Computed values

Crystal & Space group & System & Method & γ_surf [J m-2] \\
\hline
(110)-oriented Ti3SiO surface & Cmcm & thickness t = 9.0 Å & r2SCAN meta-GGA & 2.17 \\